DFT (r2SCAN) gives YAu2Al3 [C2/m] a L* of 77, a CIELAB red-green coordinate a* of 0.00, a b* coordinate in CIELAB colour space of -1 and a CIE 1976 a,b chroma of 1. DFT (r2SCAN) predicts that Y₆Pd₅Au [Immm, no. 71] has a L* of 75, a CIELAB red-green coordinate a* of 5, a b* coordinate in CIELAB colour space of 19 and a CIE 1976 a,b chroma of 20. DFT (r2SCAN) gives CaLa₂Rh₄As₃ [P4̄m2, no. 115] a L* of 77, a CIELAB red-green coordinate a* of 1, a b* coordinate in CIELAB colour space of 1 and a CIE 1976 a,b chroma of 1. DFT (r2SCAN) predicts that L21 AgAuZn₂ has a L* of 84, a CIELAB red-green coordinate a* of 24, a b* coordinate in CIELAB colour space of 8 and a CIE 1976 a,b chroma of 25.